DFT results

- HfO2 in the antipolar Pbca structure with a cation-site C doping level of 3.12%, zero external stress, random alloy modelled by one Hf31CO64 SQS: r2SCAN (remark: not checked against measurements) shortest cell edge in the pseudocubic setting 5.016 Å, median of the three pseudocubic lattice parameters 5.067 Å, longest cell edge in the pseudocubic setting 5.228 Å
- antipolar orthorhombic (Pbca) HfO2 with Gd on 12.5% of the cation sites, Ti on 6.25% of the cation sites and compensating vacancies on 3.12% of the O sites, stress-free, one quasi-random Hf26Gd4Ti2O62 cell: r2SCAN (remark: not checked against measurements) shortest cell edge in the pseudocubic setting 5.047 Å, median of the three pseudocubic lattice parameters 5.127 Å, longest cell edge in the pseudocubic setting 5.241 Å
- HfO2 in the orthorhombic Pbcn structure with 18.8% Fe on the cation sublattice and 4.69% charge-compensating vacancies on the O sublattice, zero external stress, random alloy modelled by one Hf26Fe6O61 SQS: PBEsol (remark: not checked against measurements) shortest cell edge in the pseudocubic setting 4.872 Å, median of the three pseudocubic lattice parameters 5.174 Å, longest cell edge in the pseudocubic setting 5.678 Å
- scandium and vanadium co-doped tetragonal-phase ZrO2 (P42/nmc), at 3.12% and 3.12% of cation sites, respectively, zero external stress, random alloy modelled by one Zr30ScVO64 SQS: HSE06 (remark: not checked against measurements) shortest cell edge in the pseudocubic setting 5.073 Å, median of the three pseudocubic lattice parameters 5.075 Å, longest cell edge in the pseudocubic setting 5.195 Å
- HfO2 in space group Pca2₁ (No. 29), epitaxially strained to the (011) plane of the polar phase at 0% biaxial strain, in its own lowest-energy orientation: LDA (remark: not checked against measurements) shortest cell edge in the pseudocubic setting 4.977 Å, median of the three pseudocubic lattice parameters 4.997 Å, longest cell edge in the pseudocubic setting 5.182 Å
- antipolar orthorhombic (Pbca) HfO2 with Ca on 9.38% of the cation sites and compensating vacancies on 4.69% of the O sites, stress-free, one quasi-random Hf29Ca3O61 cell: LDA (remark: not checked against measurements) shortest cell edge in the pseudocubic setting 5.004 Å, median of the three pseudocubic lattice parameters 5.063 Å, longest cell edge in the pseudocubic setting 5.133 Å
- antipolar o-ZrO2 (Pbca) with 9.38% Ca cation substitution compensated by 4.69% vacancies on the O sublattice, zero external stress, random alloy modelled by one Zr29Ca3O61 SQS: PBEsol (remark: not checked against measurements) shortest cell edge in the pseudocubic setting 5.077 Å, median of the three pseudocubic lattice parameters 5.133 Å, longest cell edge in the pseudocubic setting 5.202 Å
- P21/c HfO2 with 3.12% of the cations replaced by Be, charge-balanced by O vacancies at 1.56% site concentration, Hf31BeO63 SQS supercell, one configuration, matched to the polar phase's (001) plane at -2% biaxial strain, own lowest-energy orientation: r2SCAN+rVV10 (remark: not checked against measurements) shortest cell edge in the pseudocubic setting 4.932 Å, median of the three pseudocubic lattice parameters 5.127 Å, longest cell edge in the pseudocubic setting 5.323 Å
- monoclinic (P21/c) Hf0.5Zr0.5O2 with Ti on 6.25% of the cation sites, clamped to the polar phase's (111) plane at +3% biaxial strain, in its own lowest orientation, one quasi-random Hf15Zr15Ti2O64 cell: r2SCAN (remark: not checked against measurements) shortest cell edge in the pseudocubic setting 4.976 Å, median of the three pseudocubic lattice parameters 5.158 Å, longest cell edge in the pseudocubic setting 5.328 Å
- layer-ordered Ce-doped m-HfO2 (P21/c, 12.5% of cations, consecutive cation planes filled in turn normal to the polar phase's a direction), Hf28Ce4O64 supercell, zero stress: r2SCAN+rVV10 shortest cell edge in the pseudocubic setting 5.148 Å, median of the three pseudocubic lattice parameters 5.226 Å, longest cell edge in the pseudocubic setting 5.293 Å
- vacancy-compensated antipolar Pbca-Hf0.5Zr0.5O2 (12.5 cation% La, 6.25 cation% Ti, 3.12% of O sites vacant), zero external stress, random alloy modelled by one Hf13Zr13La4Ti2O62 SQS: r2SCAN (remark: not checked against measurements) shortest cell edge in the pseudocubic setting 5.087 Å, median of the three pseudocubic lattice parameters 5.169 Å, longest cell edge in the pseudocubic setting 5.292 Å
- monoclinic (P21/c) ZrO2 with Al on 6.25% of the cation sites, compensating vacancies on 1.56% of the O sites and uncompensated vacancies on 3.12% of the O sites, stress-free, one quasi-random Zr30Al2O61 cell: r2SCAN+rVV10 (remark: not checked against measurements) shortest cell edge in the pseudocubic setting 5.120 Å, median of the three pseudocubic lattice parameters 5.189 Å, longest cell edge in the pseudocubic setting 5.271 Å